Simulation summary

Calculations on NiCoLa<sub>2</sub>O<sub>6</sub> (space group #148) with PBE+U yield a lattice parameter along the a axis of 5.543 Å and a unit-cell edge length c of 13.16 Å.

With PBE+U, we obtain for Ta<sub>2</sub>Cr<sub>2</sub>Mn<sub>2</sub>O<sub>9</sub> (space group #15) a lattice parameter along the a axis of 9.558 Å, a b-axis length of 5.273 Å, a unit-cell edge length c of 14.69 Å and a β (conventional cell) of 95.60 deg.

Calculations on ReMoSe<sub>4</sub> (space group #8) (ε_[100] = -2.4%, uniaxial) with rev-vdW-DF2 yield a lattice parameter along the a axis of 12.91 Å, a b-axis length of 3.268 Å, a unit-cell edge length c of 5.742 Å, a theoretical density of 8.282 g/cm³, a mean nearest-neighbour distance of 2.520 Å and a distance from rhenium to the closest atom in its first coordination shell of 2.498 Å.

In experiments on unstrained SnHgCu2Se4 (tetragonal, I-42m), the density is 6.514 g/cm³ (calculated from X-ray lattice parameters). With PBE, we obtain for kesterite-type SnHgCu<sub>2</sub>Se<sub>4</sub> (ε<sub>biax</sub> = +1% in the (001) plane) a lattice parameter along the a axis of 5.939 Å, a unit-cell edge length c of 11.70 Å, a theoretical density of 6.132 g/cm³, a mean nearest-neighbour distance of 2.499 Å, a distance from copper to the closest atom in its first coordination shell of 2.434 Å and a distance from Cu to its farthest first-shell neighbor of 2.461 Å.

With PBEsol, we obtain for VHfO<sub>4</sub> (space group #119) (spin-restricted) a lattice parameter along the a axis of 3.845 Å, a unit-cell edge length c of 9.884 Å, a theoretical density of 6.670 g/cm³ and a mean nearest-neighbour distance of 1.942 Å.

With LDA, we obtain for MgPb<sub>2</sub>SeTe<sub>2</sub> (space group #156) (at 3 GPa) a lattice parameter along the a axis of 4.221 Å, a unit-cell edge length c of 10.48 Å, a theoretical density of 7.935 g/cm³, a mean nearest-neighbour distance of 2.943 Å and an average nearest-neighbor distance at the 6-coordinate Mg site of 2.838 Å.

Calculations on TlAsSi<sub>2</sub>N<sub>4</sub> (space group #82) (at 4 GPa) with PBEsol yield a lattice parameter along the a axis of 4.939 Å, a unit-cell edge length c of 8.035 Å, a theoretical density of 6.633 g/cm³, a mean nearest-neighbour distance of 1.899 Å and an average nearest-neighbor distance at the 4-coordinate Si site of 1.733 Å.

Calculations on Mo<sub>3</sub>W<sub>2</sub>N<sub>5</sub> (space group #187) (ε<sub>biax</sub> = -1.6% in the (0001) plane) with PBEsol yield a lattice parameter along the a axis of 2.800 Å, a unit-cell edge length c of 14.41 Å, a theoretical density of 12.31 g/cm³, a mean nearest-neighbour distance of 2.152 Å, a distance from nitrogen to the closest atom in its first coordination shell of 2.140 Å and a distance from N to its farthest first-shell neighbor of 2.199 Å.

Calculations on HoCr2Al10 (space group Cmcm) with PBE yield a lattice parameter along the a axis of 9.047 Å, a b-axis length of 10.39 Å and a unit-cell edge length c of 9.131 Å.

With PBEsol, we obtain for Zn<sub>3</sub>CdSe<sub>3</sub>Te (space group #8) (ε_[010] = -3.6%, uniaxial) a lattice parameter along the a axis of 15.53 Å, a b-axis length of 3.969 Å, a unit-cell edge length c of 7.266 Å, a theoretical density of 5.640 g/cm³, a mean nearest-neighbour distance of 2.488 Å and a distance from selenium to the closest atom in its first coordination shell of 2.443 Å.

Calculations on In6P5As (space group P3m1) with PBEsol yield a lattice parameter along the a axis of 4.182 Å, a unit-cell edge length c of 20.48 Å, a theoretical density of 4.919 g/cm³ and a mean nearest-neighbour distance of 2.551 Å.

With PBE, we obtain for GeSiO<sub>4</sub> (space group #82) a lattice parameter along the a axis of 5.048 Å, a unit-cell edge length c of 7.506 Å, a theoretical density of 2.861 g/cm³ and a mean nearest-neighbour distance of 1.657 Å.

Calculations on NbBiLi<sub>2</sub>O<sub>6</sub> (space group #146) (ε<sub>biax</sub> = -0.5% in the (0001) plane) with PBEsol yield a lattice parameter along the a axis of 5.195 Å, a unit-cell edge length c of 14.06 Å, a theoretical density of 6.244 g/cm³, a mean nearest-neighbour distance of 1.964 Å, a distance from niobium to the closest atom in its first coordination shell of 1.925 Å and a distance from Nb to its farthest first-shell neighbor of 2.045 Å.

With PBE, we obtain for Hg2SSe (space group P3m1) (-1% biaxial strain in the (0001) plane) a lattice parameter along the a axis of 4.293 Å, a unit-cell edge length c of 7.162 Å, a theoretical density of 7.441 g/cm³, a mean nearest-neighbour distance of 2.620 Å, a distance from selenium to the closest atom in its first coordination shell of 2.681 Å and a distance from Se to its farthest first-shell neighbor of 2.713 Å.

With r2SCAN, we obtain for PbCd2SeTe2 (space group Imm2) (at 4 GPa) a lattice parameter along the a axis of 4.381 Å, a b-axis length of 4.628 Å, a unit-cell edge length c of 19.93 Å, a theoretical density of 6.296 g/cm³, a mean nearest-neighbour distance of 2.732 Å and a distance from selenium to the closest atom in its first coordination shell of 2.619 Å.

Measurements on Lu2O2S (P-3m1) find a = 3.709, c = 6.486 Å (La2O3 type) and a density of 9.02 g/cm³ (hexagonal). Calculations on Lu<sub>2</sub>O<sub>2</sub>S (space group #164) with PBE yield a lattice parameter along the a axis of 3.701 Å, a unit-cell edge length c of 6.482 Å, a theoretical density of 8.941 g/cm³ and a mean nearest-neighbour distance of 2.332 Å.

Calculations on Mn7Zn6Ge2 (space group Fd-3m) with PBE yield a lattice parameter along the a axis of 11.96 Å.

Calculations on InSc<sub>3</sub>N<sub>4</sub> (space group #65) (ε<sub>biax</sub> = -1.2% in the (001) plane) with PBEsol yield a lattice parameter along the a axis of 6.270 Å, a b-axis length of 8.958 Å, a unit-cell edge length c of 3.219 Å, a theoretical density of 5.615 g/cm³, a mean nearest-neighbour distance of 2.214 Å and a distance from nitrogen to the closest atom in its first coordination shell of 2.177 Å.

Calculations on Ga<sub>2</sub>AlInS<sub>6</sub> (space group #8) (ε_[010] = +1.5%, uniaxial) with PBEsol yield a lattice parameter along the a axis of 15.53 Å, a b-axis length of 3.733 Å, a unit-cell edge length c of 7.076 Å, a theoretical density of 3.920 g/cm³, a mean nearest-neighbour distance of 2.322 Å and a distance from aluminum to the closest atom in its first coordination shell of 2.387 Å.

Calculations on Si<sub>2</sub>CGe (space group #160) with PBE yield a lattice parameter along the a axis of 3.461 Å, a unit-cell edge length c of 17.95 Å, a theoretical density of 3.767 g/cm³ and a mean nearest-neighbour distance of 2.050 Å.

Calculations on YHF (space group #216) with PBE yield a lattice parameter along the a axis of 5.409 Å, a theoretical density of 4.572 g/cm³, a mean nearest-neighbour distance of 2.342 Å, a distance from fluorine to the closest atom in its first coordination shell of 2.342 Å and a distance from F to its farthest first-shell neighbor of 2.342 Å.

Calculations on ZrHfSnSrO<sub>6</sub> (space group #160) (ε<sub>biax</sub> = -1.5% in the (0001) plane) with PBE yield a lattice parameter along the a axis of 5.802 Å, a unit-cell edge length c of 14.83 Å, a theoretical density of 6.590 g/cm³, a mean nearest-neighbour distance of 2.119 Å, a distance from hafnium to the closest atom in its first coordination shell of 1.995 Å and a distance from Hf to its farthest first-shell neighbor of 2.187 Å.

Calculations on InMn<sub>2</sub>NaTe<sub>4</sub> (space group #121) (ε_[110] = +3%, uniaxial) with PBE yield a lattice parameter along the a axis of 6.719 Å, a unit-cell edge length c of 12.38 Å, a theoretical density of 4.509 g/cm³, a mean nearest-neighbour distance of 2.786 Å, a distance from sodium to the closest atom in its first coordination shell of 3.050 Å and a distance from Na to its farthest first-shell neighbor of 3.053 Å.

With r2SCAN, we obtain for ThCN (space group #12) a lattice parameter along the a axis of 7.004 Å, a b-axis length of 3.966 Å, a unit-cell edge length c of 7.353 Å, a theoretical density of 8.420 g/cm³, a mean nearest-neighbour distance of 1.992 Å and a β (conventional cell) of 94.63 deg.